DFT results

Task: estimate the ωB97M-V//ωB97X-D3(BJ) result for gaseous IrOI (name: iodooxoiridium) (remark: a ground state's spin is unsure; spin-contaminated).
Answer: energy change on structural relaxation of the cation after vertical ionization -0.06 eV and energy change of the anion on relaxation from the neutral geometry -0.13 eV

Q: What does RPBE give for Mo(110) under 3% of biaxial tension?
A: The work function φ is 4.31 eV.

Task: estimate the PBE0-D3(BJ)//ωB97X-D3(BJ) result for the gas-phase dissociative electron attachment e⁻ + IrMeF3 → IrF3 + CH3⁻ (remark: not checked against measurements; a ground state's spin is unsure).
Answer: thermochemical onset at 0 K 2.27 eV

Q: What does PBEsol on r²SCAN geometries give for the (111) intrinsic stacking fault in cubic zinc sulfide (ZnS) (F-43m) (with 10×10²⁰ free electrons per cm³) (remark: not checked against measurements)?
A: The planar fault energy is 20.8 mJ/m².

Q: What does optB88-vdW//rev-vdW-DF2 give for the elementary step *TiI3 → *TiI2 + *I on the Si/Ti-terminated (131) facet of TiSi2 (C54 structure, a < b < c) (remark: this method puts whole depositions too far uphill)?
A: The ΔE of reaction with adsorbates at infinite separation is -0.33 eV.

Task: estimate the r²SCAN result for Co on Sc's site at the superlattice intrinsic stacking fault on (111) in Al3Sc (Pm-3m) (with a shift of 1/3[-1-12]).
Answer: m_Co at the fault-plane nearest site 1.16 μB and local magnetic moment on Co in the bulk-like region away from the fault 0.52 μB

Q: What does r²SCAN+rVV10 give for the reaction Al* + F* + Zn(C2H5)2(g) → Al(C2H5)* + ZnF(C2H5)(g) at a top Al atom (originally bonded to 5 F) on amorphous-state AlF3 (1.39 nm² cell) (remark: not checked against measurements; one site of one small amorphous model)?
A: The reaction energy of ligand uptake is 0.69 eV.

Q: What does r²SCAN with HSE06 band edges give for a Ca atom occupying a Hf lattice site (Ca_Hf) in m-hafnium oxide (remark: a further charge may be stable)?
A: The upper limit of the stable charge-state range is 0.00 e and the lowest stable charge state is -2 e.

Task: estimate the r²SCAN result for Si segregant at the coincidence interface between Mo(110) and β-Si3N4(0001) (substituting for Mo 1.2 Å from the interface plane, one solute atom per 1.05 nm², matched at 15:2 surface cells, rotated by 19.5°, Si3N4 strained by 3.6% and 1.5%) (remark: not checked against measurements; an idealized interface, with no sites tried inside the Si3N4).
Answer: solute segregation energy, referenced to a substitutional site in bulk Mo (negative values favour segregation) -0.54 eV

Q: What does B3LYP-D4/C-PCM with no outer waters give for aqueous-phase [Ru(C6H5N3)(H2O)5]3+ (octahedral, doublet, ligand bound by 1 ring N, protonated at ring N; ligand, in any protonation state: benzotriazole)?
A: The oxygen–hydrogen bond length for the most positive hydrogen is 0.975 Å, the zero-point energy correction is 628.0 kJ mol⁻¹ and the number of atoms directly bonded to the ruthenium atom is 6.

Task: estimate the transition-state theory on optB88-vdW//r²SCAN+rVV10 (no better than guessing on published processes) result for the initial uptake of tricarbonyl(trimethylenemethane)ruthenium after the inhibitor 3-hexyne (100 Pa; a full layer wherever it stays) on bare (0001)-oriented Ru relative to (0001)-oriented β-Si3N4 with surface group densities of 6.0 nm⁻² for OH and 6.0 nm⁻² for NH (precursor at 10 Pa) (remark: r2SCAN+rVV10 missed its lab check on sticking probabilities; first steps on ideal surfaces, not a film's selectivity; the limits are for a further step that takes 1 s or no time; the slab has a lower form; this approach missed its lab check on selectivity; uptake on Ru(0001) is rough; uptake on hydroxylated Si3N4 may be too low).
Answer: lower limit of lg of the ratio of uptake rates, Ru(0001) over hydroxylated Si3N4, at 250 °C -7.5, lower limit of lg of the ratio of uptake rates, Ru(0001) over hydroxylated Si3N4, at 350 °C -6.4, upper-bound estimate of the decadic logarithm of the uptake-rate ratio of Ru(0001) to hydroxylated Si3N4 at 250 °C -6.3 and upper-bound estimate of the decadic logarithm of the uptake-rate ratio of Ru(0001) to hydroxylated Si3N4 at 350 °C -4.3

Q: What does r²SCAN+rVV10 give for wurtzite AlN with Ca on 16.7% of the cation sites and V on 8.33% of the cation sites (stress-free, one quasi-random Al36Ca8V4N48 cell) (remark: not checked against measurements)?
A: The cell length a is 3.218 Å and the cell parameter c is 5.097 Å.

Task: estimate the DD-RSH-CAM result for an In atom occupying a Sn lattice site (In_Sn) in rutile tin dioxide (P4_2/mnm) (remark: a lower state may be missing; the carriers may be the host's own; a charge may not be stable; the host's gap may be too wide; this method missed its lab check).
Answer: (+/0) charge transition level above the VBM 0.75 eV and (+/0) charge transition level below the CBM 3.39 eV

Q: What does r²SCAN+rVV10 give for polar o-HfO2 with 12.5% of the cations replaced by Te (stress-free, one quasi-random Hf28Te4O64 cell, single domain, axis 1 the long one and 3 along the polarization as counted from fluorite) (remark: not checked against measurements)?
A: The piezoelectric charge constant d31 is -3.5 pm/V, the piezoelectric charge constant d32 is -1.2 pm/V, the piezoelectric charge constant d15 is -4.3 pm/V and the piezoelectric charge constant d24 is 6.4 pm/V.

Q: What does rev-vdW-DF2 on r²SCAN+rVV10 geometries give for the reaction Si-CH3 + NH3 → Si-NH2 + CH4 of one molecule with one Si-CH3 bond in methyl-terminated OSG (SiCOH) with Me/Si ≈ 0.33 (Si30C10O55H30 cell) (at one 1.83 Å bond picked for a low product, with the attacked Si bonded to 3 O and 1 C, and the leaving C to 3 H and 1 Si at angles of 109°, 112° and 113° to the bond) (remark: not checked against measurements; the glass is a bond-switching model)?
A: The energy of the molecular precursor state relative to the gas-phase molecule plus the empty glass is -0.03 eV.

Q: What does r²SCAN+rVV10//rev-vdW-DF2 give for the reaction Ni(acac)* → Ni* + acac* on Al/Ni-terminated NiAl(110) precovered with 6.4 O per nm² (0.94 nm² cell, acac: acetylacetonate) (remark: the same calculation in rev-vdW-DF2 missed its lab check on clean surfaces' barriers; the surface itself rearranges; the saddle has no imaginary mode on a rigid slab; the search may have missed a lower arrangement of the layer)?
A: The forward barrier Ea,fwd, referenced to the adsorbed reactant is 0.88 eV.

Q: What does r²SCAN give for Ag (fcc) sigma-9 (221)[1-10] symmetric tilt boundary containing S (substituting on the most compressed Ag site, one solute atom per 0.76 nm²) (remark: this method missed its lab check)?
A: The solute segregation energy, referenced to a substitutional site in bulk Ag (negative values favour segregation) is 0.06 eV.

Task: estimate the r²SCAN-D4//PBE0-D3(BJ) result for the gas-phase reaction Ti(SH)4 → Ti(SH)3 + SH (remark: not checked against measurements).
Answer: bond dissociation enthalpy (BDE) at 298 K 319.0 kJ mol⁻¹

Q: What does transition-state theory on HSE06-D3(BJ)//r²SCAN+rVV10 give for the reaction SiH2Cl2 → SiH2Cl* + Cl* on amorphous Al2O3 with 7.2 OH per 100 Å² of surface (1.11 nm² cell, gas at 10 Pa) (remark: r2SCAN+rVV10 missed its lab check on sticking probabilities; includes a surface proton's move; one patch of a glass that a learned potential made; other bonds change too; the slab has a lower form; with estimated vibrations)?
A: The log10 of the first-order rate constant for reaction of the adsorbed species, in s⁻¹, at 250 °C is 7.7.

Task: estimate the r²SCAN+rVV10 result for MeNH2 adsorbed on Ir(111), with a quarter layer of O in fcc hollows (2×2) (coverage 0.98 per nm², intact).
Answer: shortest N-Ir bond length between adsorbate and surface 2.15 Å, N-H(ads)···O hydrogen bond length (shortest, H···O) 2.29 Å, largest change in C-N bond length on adsorption 0.016 Å, largest change in N-H bond length on adsorption 0.007 Å and largest change in C-H bond length on adsorption -0.006 Å

Q: What does r²SCAN+rVV10 give for the reaction Si-Si + HF → Si-F + H-Si of one molecule with one Si-Si bond in SiOₓ (amorphous, x = 1.75, cell formula Si40O70) (at one 2.32 Å bond picked as typical, with the attacked Si bonded to 3 O and 1 Si, and the leaving Si to 3 O and 1 Si at angles of 104°, 114° and 115° to the bond, with the molecule beside it, before it reacts) (remark: the glass is a bond-switching model)?
A: The net Bader charge of the silicon atom under attack is 2.54 e, the Bader charge of the leaving silicon is 2.52 e, the Bader charge of the fluorine from the molecule is -0.80 e and the net atomic charge of the transferred H from Bader analysis is 0.76 e.

Q: What does LAK on r²SCAN geometries give for Ga-site-doped GaAs (F-43m) with 3.4×10²⁰ Ge atoms per cm³ (1.56% of that sublattice) (periodic array of neutral dopants, at the undoped r2SCAN lattice, no spin-orbit coupling) (remark: not checked against measurements)?
A: The free electrons per dopant is 1.

Task: estimate the r²SCAN+rVV10 result for AlEt3 adsorbed on a free monolayer of MoS2, with one top S in 16 missing (coverage 0.72 per nm², intact).
Answer: shortest Al-S bond length between adsorbate and surface 2.70 Å and largest change in Al-C bond length on adsorption 0.025 Å

Task: estimate the r²SCAN+rVV10//rev-vdW-DF2 result for the reaction TiI* → Ti* + I* on N/Ti-terminated TiN(100) (remark: the same calculation in rev-vdW-DF2 missed its lab check; the top lies below the separated reactants or products).
Answer: forward barrier Ea,fwd, referenced to the adsorbed reactant 1.10 eV

Q: What does r²SCAN+rVV10 give for the reaction Si-H + HF → Si-F + H2 of one molecule with one Si-H bond in a-Si:H with C_H = 10 at.% (simulation cell: H12Si108) (at one 1.5 Å bond picked as typical, with the attacked Si bonded to H at 1.50, Si at 2.30, Si at 2.30 and Si at 2.36 Å, and the leaving H to 1 Si) (remark: a learned potential made the glass)?
A: The calculated zone-centre energy gap of the cell prior to the molecule's arrival is 1.25 eV, the calculated band gap Eg of the simulation cell (Γ point, pre-reactive complex) is 1.25 eV, the calculated transition-state band gap at Γ is 1.24 eV and the calculated supercell band gap at Γ in the product state is 1.25 eV.

Task: estimate the RPBE//rev-vdW-DF2 result for a layer of adsorbed CH2CHCH2 on silicon-terminated CoSi2 (111) (1.12 nm² cell) (remark: not checked against measurements; the surface itself rearranges; a forced packing, past saturation).
Answer: E_f per adsorbate at 9.0 nm⁻² (average, referenced to CH4(g) and H2(g)) 4.98 eV

Task: estimate the LDA result for antipolar orthorhombic Pbca HfO2 with an aluminum cation fraction of 6.25% and a compensating oxygen-vacancy concentration of 1.56% of O sites (clamped to the polar phase's (001) plane at +1% biaxial strain, in its own lowest orientation, one quasi-random Hf30Al2O63 cell) (remark: not checked against measurements).
Answer: min(apc, bpc, cpc) 4.896 Å, intermediate pseudocubic lattice constant 5.008 Å and longest pseudocubic lattice parameter 5.218 Å

Q: What does r²SCAN+rVV10 give for MeOH adsorbed on fluorinated bixbyite Y2O3(111), with 3.1 bridging F per nm² (coverage 0.52 per nm², intact)?
A: The shortest O-Y bond length between adsorbate and surface is 2.41 Å, the O-H(ads)···F hydrogen bond length (shortest, H···F) is 1.61 Å, the largest change in O-H bond length on adsorption is 0.029 Å, the largest change in C-O bond length on adsorption is 0.012 Å and the largest change in C-H bond length on adsorption is -0.003 Å.

Task: estimate the ωB97M-V/SMD//B3LYP-D4 result for Si(GeH3)2(OH)-H + OH⁻ (aqueous Si-H cleavage, SiGe cluster model) (3 further explicit waters, etchant at 1 mol/L, associative path) (remark: this method missed its lab check).
Answer: G(reactant complex) − G(separated reactants) at 25 °C -14.8 kJ mol⁻¹, Gibbs free energy of the first transition state (Si-O bond formation and 2 H transfers) relative to the separated reactants at 25 °C 42.3 kJ mol⁻¹, Gibbs free energy at 25 °C of adduct intermediate Int1 referenced to the infinitely separated reactants 2.8 kJ mol⁻¹, ΔG of TS2 vs. separated reactants (Si–H cleavage, 25 °C) 43.1 kJ mol⁻¹, ΔG(IM2) relative to isolated reactants (bond cleaved, new group on central atom, T = 25 °C) 25.5 kJ mol⁻¹ and Gibbs free energy change from the separated reactants to the product complex at 25 °C -84.5 kJ mol⁻¹

Q: What does PBEsol + Landauer transport give for titanium on the Ru sublattice at the Σ3 (111)[1-10] symmetric tilt grain boundary in RuAl with the CsCl structure (3.24 solute atoms per nm²) (remark: the same calculation in r2SCAN missed its lab check on pure metals' clean boundaries; may not be converged)?
A: The solute contribution to the specific grain boundary resistance is 0.7 fΩ m², the AR is 2.20 fΩ m², the average reflection probability R is 75.3 % and the G/A (Landauer) is 0.3425 ×10¹⁵ S/m².

Q: What does r²SCAN give for one H atom captured in an O vacancy in a-InSnZnO_x (In:Sn:Zn = 3:1:2) (charge -1, with H bonded to Zn at 1.65 Å, In at 2.01 Å, and 2.58 Å from the nearest O) (remark: a learned potential made the glass; this method's wavenumbers just missed their lab check)?
A: The highest-frequency H vibrational mode (harmonic) is 1453 1/cm and the Bader net charge on hydrogen is -0.46 e.

Task: estimate the r²SCAN+rVV10 result for a stack of α-In2Se3-type In2S3 (fourfold side down), α-In2Se3-type In2S3 (fourfold side down) and α-In2Se3-type In2S3 (fourfold side up) (bottom to top) in AbBcA BcCaB CbAaC stacking (sites lettered from the bottom, anions in capitals) (remark: not checked against measurements; rough, as the gap is nearly or fully closed).
Answer: binding energy per interface between layers 15.99 meV/Å², electrostatic potential step Δφ across the slab (vacuum above minus below) -1451.8 mV and out-of-plane 2D polarization (positive upward) -12.855 pC/m